crystal & symmetry & system & functional & remark & top optical phonon [cm⁻¹] \\
\hline
fluorite-type Al2Cu & - & -3% biaxial strain in the (001) plane & PBEsol+D3(BJ) & without LO-TO splitting & 349 \\
RbPbI2Br & P4/mmm & - & PET-OMAD-S (machine-learned potential) & without LO-TO splitting & 97 \\
Co2OS & P-6m2 & at 5 GPa & BLYP & without LO-TO splitting & 390 \\
Ca2LaCP & P4mm & - & PET-OMAD-S (machine-learned potential) & without LO-TO splitting & 483 \\
MgCdZn6S8 & P-42m & - & PBE+D3(BJ) & without LO-TO splitting & 392 \\
monoclinic sodium hydroxide & P2_1/m & -3% uniaxial strain along [100], other dimensions held & DFT (PBE) & without LO-TO splitting & 3719 \\
NbWS4 & - & free-standing 2D crystal, +0.8% biaxial strain in its plane & r2SCAN meta-GGA & without LO-TO splitting & 395 \\
InGaO3 & R3c & +1.6% biaxial strain in the (0001) plane, other dimensions held & DFT (PBEsol) & without LO-TO splitting & 599 \\